[RPBE//rev-vdW-DF2] the reaction Ru(dmbd)* → Ru* + dmbd* on Ru(0001), dmbd: 2,3-dimethylbutadiene (remark: this method puts whole depositions too far uphill): reaction energy for separately adsorbed reactants and products = 0.63 eV